Computed values

wolfram in No. 229, beryllium impurity atoms dissolved / RPBE on r2SCAN geometries (remark: the same calculation in r2SCAN missed its lab check on differences between solutes) / equilibrium vacancy-mechanism diffusion activation energy Q, measured from its lowest-energy site 4.87 eV
vanadium aluminium carbide in No. 194, vacancy-assisted Bi migration, Al-site substitutional–vacancy pair, vacancy also on the Al site / PBEsol on r2SCAN geometries (remark: the same calculation in r2SCAN missed its lab check; may not be converged with the cell's size; diffusion in real samples may be far faster) / diffusion activation energy at the equilibrium vacancy concentration, bulk Al reference 3.20 eV
hydroxylated m-HfO2(-111) (2.3 terminal OH nm⁻², 2.3 bridging OH nm⁻²), reaction O-H* + O-SiCl3* → (O)2SiCl2* + HCl (later ligand exchange; following O-H* + SiCl4 → O-SiCl3* + HCl; the grafted Si is bonded to two O of the surface), A_cell = 1.31 nm² / HSE06-D3(BJ)//r2SCAN+rVV10 (remark: r2SCAN+rVV10 missed its lab check on barriers; other bonds change too; the forward barrier counts from a state in which a bond has already changed; the saddle may be that of another motion) / activation energy barrier relative to an intermediate state 1.30 eV / reverse barrier, transition-state energy minus that of an intermediate 0.52 eV
wurtzite gallium(III) nitride, defect pair of a substitutional Zn impurity at the Ga site and a substitutional F impurity at the N site, charge 0, spin 1/2, about C1 symmetry, nucleus: Zn with 3 N at 1.96 to 1.98 Å and 1 F at 2.20 Å, part of the defect, 3.43 Å from the atom with the most spin / HSE (remark: this charge is never the stable one) / zinc-67 nuclear quadrupole coupling constant (NQCC) 53.8 MHz / asymmetry parameter η 0.03 / Voronoi spin population of the atom 0.026 electrons / spin-up minus spin-down s occupation in the atom's PAW sphere 0.001 electrons / local p-channel spin population (PAW-sphere projection) 0.006 electrons / integrated d spin density inside the atomic PAW sphere 0.001 electrons